Simulation summary

compound & system & functional & remark & result \\
\hline
second intermediate in the aqueous cleavage of the Ge-Ge bond of GeH(GeH3)2-GeH3 (a cluster model of germanium) by water & 3 further explicit waters, in pure water, direct path with no adduct; at this point: with the bond broken and a new group on the center & B3LYP-D4/C-PCM & - & Ge–Ge distance to the leaving group 4.361 Å; Ge-O bond length (entering group) 1.915 Å; entering group–reaction centre–leaving group bond angle 41 degrees \\
bismuth-doped Hf0.5Zr0.5O2 in the polar Pca2_1 phase, Bi on 12.5% of cation sites with compensating V_O on 3.12% of O sites & relaxed lattice parameters and positions (zero stress), one Hf14Zr14Bi4O62 SQS, no configurational averaging & HSE06 & not checked against measurements & K_VRH 163 GPa; modulus of rigidity (Hill average) 81 GPa \\